Computed values

crystal	space group	method	result
Cu$_2$GaHf$_2$	P4/mbm	r2SCAN	states at the Fermi level 0.49 per eV per atom
CaZr2H7	I4mm	r2SCAN	interband ε2 (0.5 eV) 11; interband ε2 (0.75 eV) 24; interband ε2 (1 eV) 25; interband ε2 (1.25 eV) 18; interband ε2 (1.5 eV) 13; interband ε2 (2 eV) 9.1
C$_{10}$H$_{28}$Co$_2$N$_2$O$_{18}$	P-1	r2SCAN+U+rVV10	quadrupole coupling size (Co) 124 MHz; highest NQR line (Co) 25.7 MHz
Ru$_2$Si$_2$Y	I4/mmm	r2SCAN	plasma frequency 4.72 eV; rms Fermi velocity 5.86 ×10⁵ m/s; resistivity times mean free path 13.4 ×10⁻¹⁶ Ω m²; lowest plasma frequency 4.24 eV; highest plasma frequency 5.54 eV; resistivity times mean free path along best axis 9.92 ×10⁻¹⁶ Ω m²
NaO$_4$Os	I4$_1$/a	r2SCAN	largest spin moment within a sphere 0.29 μB
Li2Ga3VO8	P1	r2SCAN	mean Bader charge (Li) 0.90 e; mean Bader charge (Ga) 1.93 e; mean Bader charge (V) 2.29 e; mean Bader charge (O) -1.24 e
AlLi$_2$Mn$_3$O$_8$	C2/m	r2SCAN+U	electron density of states mass 2.0 m_e; effective density of conduction states at 300 K 7.2e+19 per cm³; distance to the next conduction band of its spin 0.09 eV; hole mass 2.5 m_e; hole density of states mass 4.1 m_e; effective density of valence states at 300 K 2.1e+20 per cm³
AlCu$_5$Sc$_6$	Cmmm	r2SCAN	elastic constant (C11) 156 GPa; elastic constant (C12) 49.5 GPa; elastic constant (C13) 76.0 GPa; elastic constant (C22) 158 GPa; elastic constant (C23) 68.4 GPa; elastic constant (C33) 128 GPa
AsZr$_2$	P-62m	r2SCAN	resistivity times mean free path along worst axis 31.9 ×10⁻¹⁶ Ω m²
Ag2As2Se5	C2/m	r2SCAN+rVV10	elastic constant (C11) 31.0 GPa; elastic constant (C12) 21.9 GPa; elastic constant (C13) 15.6 GPa; elastic constant (C22) 66.3 GPa; elastic constant (C23) 25.4 GPa; elastic constant (C33) 52.8 GPa
S$_2$Sc$_4$Te	Cmcm	r2SCAN	width of hyperbolic range 0.00 eV; mean interband ε2 from 800 to 2500 nm 35
CCuNa$_2$O$_7$S	P2$_1$/m	HSE06	theoretical least direct gap 4.14 eV
InMg$_2$Sr	P4/nmm	r2SCAN	permittivity at 633 nm (ε1) -10; permittivity at 633 nm (ε2) 21
B2 IrSc	Pm-3m	r2SCAN	nearest neighbours (Sc–Ir) 2.78 Å
KScSe$_4$Si	P2$_1$/m	r2SCAN+rVV10	electron effective mass 1.30 m_e
CrLi$_2$S$_6$Ti$_2$	C2/m	HSE06	theoretical least direct gap 1.11 eV
Ga$_3$GeLa$_2$	Pmm2	r2SCAN	theoretical band gap 0.00 eV
Y12Cu6Ga	Im-3	r2SCAN	interband ε2 (3 eV) 8.5; interband ε2 (5 eV) 5.3
Al$_7$Mn$_5$Y	Cm	r2SCAN	shear modulus 70.3 GPa; Young's modulus 167 GPa; Poisson ratio 0.18; density 4.52 g/cm³; hydrostatic bulk modulus 87.7 GPa; universal anisotropy index 0.20
CuPtRhS4	Imma	r2SCAN	distance to the next valence band 0.00 eV
FeO$_6$SbV	P4$_2$nm	r2SCAN+U	gap slope with pressure 2.2 meV/GPa; theoretical gap slope with log volume -0.49 eV; theoretical least direct gap slope with log volume -0.49 eV; log moment slope with log volume 0.17; hydrostatic bulk modulus 224 GPa
Ca$_4$O$_{20}$Si$_4$Ti$_3$Zr	P-1	r2SCAN	electrons per atom (filled shells, Zr 4d) 1.7; band centre from the valence band top (filled shells, Zr 4d) -3.08 eV; electrons per atom (filled shells, Ti 3d) 1.9; band centre from the valence band top (filled shells, Ti 3d) -2.96 eV; electrons per atom (filled shells, Si 3p) 0.9; band centre from the valence band top (filled shells, Si 3p) -3.98 eV
Cu15AuAl4	P4/mmm	r2SCAN	mean Bader charge (Cu) -0.39 e; mean Bader charge (Au) -0.60 e; mean Bader charge (Al) 1.60 e
C$_2$GeNTa$_4$	P-6m2	r2SCAN	colour CIELAB (L*) 79; colour CIELAB (a*) -2; colour CIELAB (b*) 4; colour CIELAB (C*) 5